Simulation summary

WC predicts that calcium magnesium cadmium oxide (CaMg₂CdO₄) (space group #65) has a computed E_gap of 2.20 eV.
LDA predicts that MnHg₄Se₂Te₃ (space group #44) (remark: not the ground state) has a computed E_gap of 0.00 eV.
TASK predicts that NbN (space group I41md) (+2.4% biaxial strain in the (001) plane, other dimensions held) has a computed E_gap of 0.74 eV. In the lab, unstrained NbN (phase not stated) shows a band gap of 0 eV (a metal, no gap).
HSE06 gives Ni₄Ca₂SrBaSi₄ (space group #107) a computed E_gap of 0.00 eV.
SCAN predicts that RbNaMg2As2 (space group P4mm) has a computed E_gap of 1.26 eV.
vdW-DF-C09 gives the Pd-Cd compound Pd₃Cd₂ (space group #139) a computed E_gap of 0.00 eV.
r2SCAN+D3(BJ) gives SiSn (space group P-6m2) a computed E_gap of 0.38 eV.
DD-RSH-CAM gives AgYSrSSe₂ (space group #63) (on the lattice of BaYAgSSe2) a computed E_gap of 2.91 eV.
revM06 gives chalcopyrite Ga₀.₅Al₀.₅As a computed E_gap of 3.32 eV.
PBEsol gives the Zr-Pt-Cu compound Zr₄PtCu (space group #97) a computed E_gap of 0.00 eV.
HISS gives ordered NbTe₀.₅Se₁.₅ (space group #156) a computed E_gap of 0.00 eV.
HSE06 predicts that PoGa₂Te₄ (space group #87) has a computed E_gap of 1.74 eV.